Calculated properties

Mo3WRu10Cu2 in Imm2 was studied in HSE06, where its average DOS within approximately ±0.4 eV of the Fermi level equals 0.555 states/eV per atom and its excess enthalpy over a mechanical mixture of Amm2 W2Ru5Cu and Amm2 Mo2Ru5Cu equals 0.085 meV atom⁻¹. Within HSE12, neutral interstitial N in TaNb8 in I4/mmm, tetragonal (27 atoms per supercell) (remark: doubtful) is found to have an average DOS within approximately ±0.4 eV of the Fermi level of 0.898 states/eV per atom. Within PBEsol+D3(BJ), Al5Si in P31m is found to have an average DOS within approximately ±0.4 eV of the Fermi level of 0.432 states/eV per atom. Within vdW-DF3-opt2, substitutional Te on the Se site in B1 yttrium monoselenide (1 of 27 replaced) is found to have an average DOS within approximately ±0.4 eV of the Fermi level of 0.484 states/eV per atom. Within LDA, a neutral Si vacancy (site 9 of 9) in SnSi3 in Pm (24-atom cell) is found to have an average DOS within approximately ±0.4 eV of the Fermi level of 0.175 states/eV per atom. Within r²SCAN+SOC, substitutional I on the Te site in Ti2Te3 in R-3, rhombohedral (1 of 18 replaced) is found to have an average DOS within approximately ±0.4 eV of the Fermi level of 0.769 states/eV per atom. Substitutional Cu on the Mn site in YMnCrSi2 in I-4m2, tetragonal (1 of 5 replaced) was studied in MS1, where its average DOS within approximately ±0.4 eV of the Fermi level equals 0.416 states/eV per atom, its spin polarization ratio near the Fermi energy equals -8.75 %, its net spin magnetization integrated over the cell equals 2.694 μ_B and its max. atomic spin moment m_s equals 3.330 μ_B. Sc4Pt3Ge in Pmm2, orthorhombic was studied in r²SCAN, where its average DOS within approximately ±0.4 eV of the Fermi level equals 0.644 states/eV per atom. Substitutional H on the O site (site 2 of 2) in Ba2Ir3O9 in I23, cubic (1 of 18 replaced) was studied in r²SCAN+SOC, where its average DOS within approximately ±0.4 eV of the Fermi level equals 0.422 states/eV per atom. Within r²SCAN, a neutral vacant Zn site in SrRuZnP in P4/nmm, tetragonal (32 atoms per supercell) is found to have an average DOS within approximately ±0.4 eV of the Fermi level of 0.438 states/eV per atom. Within HSE06, a neutral vacant Mg site in MgAg2Ga5 in Pbam, orthorhombic (32 atoms per supercell) is found to have an average DOS within approximately ±0.4 eV of the Fermi level of 0.303 states/eV per atom. ScRhCu4 in F-43m was studied in HSE06, where its average DOS within approximately ±0.4 eV of the Fermi level equals 0.486 states/eV per atom. Substitutional Be on the Au site in L12 Au3Cu (1 of 24 replaced) was studied in HSE06, where its average DOS within approximately ±0.4 eV of the Fermi level equals 0.253 states/eV per atom. Within SG4, Ta substituting for Ca in Ca2Pd2Si in Fdd2 (1 in 12) is found to have an average DOS within approximately ±0.4 eV of the Fermi level of 0.513 states/eV per atom. Within r²SCAN+SOC, a neutral vacant In site (site 4 of 4) in In4N3P in P3m1, trigonal (32 atoms per supercell) is found to have an average DOS within approximately ±0.4 eV of the Fermi level of 0.251 states/eV per atom. Substitutional Au on the Al site in AlB2 (aluminium diboride) in P6/mmm, hexagonal (dopant: Au, 6.25%) was studied in LAK, where its average DOS within approximately ±0.4 eV of the Fermi level equals 0.131 states/eV per atom. Substitutional Hf on the La site (8-fold site) in La4CuO7 in C2/m, monoclinic (1 of 12 replaced) was studied in vdW-DF3-opt1, where its average DOS within approximately ±0.4 eV of the Fermi level equals 0.096 states/eV per atom. Within PBEsol, TiRuAl5 in P4/mmm, tetragonal is found to have an average DOS within approximately ±0.4 eV of the Fermi level of 0.436 states/eV per atom. Within vdW-DF2, substitutional Bi on the Te site (site 2 of 4) in HfTiSe2Te2 in P3m1, trigonal (1 of 12 replaced) is found to have an average DOS within approximately ±0.4 eV of the Fermi level of 0.403 states/eV per atom. Within HSE12s, W2TiSi2C5 in R3m, rhombohedral is found to have an average DOS within approximately ±0.4 eV of the Fermi level of 0.293 states/eV per atom. Y2PdAu3Ga4 in C222, orthorhombic was studied in PBEsol, where its average DOS within approximately ±0.4 eV of the Fermi level equals 0.485 states/eV per atom. Substitutional Pt on the Ni site in Co2Ni2Cu3 in R-3m, rhombohedral (dopant: Pt, 12.5%) was studied in r²SCAN, where its average DOS within approximately ±0.4 eV of the Fermi level equals 0.724 states/eV per atom, its spin polarization ratio near the Fermi energy equals -60.34 %, its net spin magnetization integrated over the cell equals 19.98 μ_B and its max. atomic spin moment m_s equals 1.938 μ_B. Sc4Ni3PtPd4Zn2Cd2 in Fmm2, orthorhombic was studied in SG4, where its average DOS within approximately ±0.4 eV of the Fermi level equals 0.543 states/eV per atom. Substitutional Zn on the Au site (site 4 of 5) in MgAu14Cu in P4/mmm, tetragonal (1 of 28 replaced) was studied in r²SCAN, where its average DOS within approximately ±0.4 eV of the Fermi level equals 0.284 states/eV per atom. A neutral Ca-on-Ba antisite in BaCaCuAl in R3m (28-atom cell) was studied in PBEsol, where its average DOS within approximately ±0.4 eV of the Fermi level equals 0.907 states/eV per atom. Within BEEF-vdW, Sc4AsSbBi2 in P2/m, monoclinic is found to have an average DOS within approximately ±0.4 eV of the Fermi level of 0.249 states/eV per atom. Y on a lattice site in rhombohedral elemental bismuth (1 of 32 replaced) was studied in HSE06 (remark: doubtful), where its average DOS within approximately ±0.4 eV of the Fermi level equals 0.143 states/eV per atom. Within r²SCAN+SOC, Zr12C6As2PSe3 in P-62m, hexagonal is found to have an average DOS within approximately ±0.4 eV of the Fermi level of 0.357 states/eV per atom and an excess enthalpy over a mechanical mixture of P-6m2 Zr4C2PSe and P-6m2 Zr4C2AsSe of 2.112 meV atom⁻¹. C substituting for N in Np2NSb in R-3m (14.3% C) was studied in PBEsol+SOC, where its average DOS within approximately ±0.4 eV of the Fermi level equals 2.156 states/eV per atom, its net spin magnetization integrated over the cell equals 42.04 μ_B, its max. atomic spin moment m_s equals 2.877 μ_B and its largest orbital moment magnitude on any atom equals 2.388 μ_B. Within LDA, Cu6Zn in R-3, rhombohedral is found to have an average DOS within approximately ±0.4 eV of the Fermi level of 0.291 states/eV per atom. Substitutional Sb on the As site (site 2 of 2) in Ca8As5S in I-4, tetragonal (1 of 10 replaced) was studied in HSE06 (remark: doubtful: this method may have relaxed the cell to another structure than the given one), where its average DOS within approximately ±0.4 eV of the Fermi level equals 0.009 states/eV per atom. A neutral Sn vacancy in Pd5SnSi in P4/mmm (28-atom cell) was studied in PBEsol, where its average DOS within approximately ±0.4 eV of the Fermi level equals 0.425 states/eV per atom.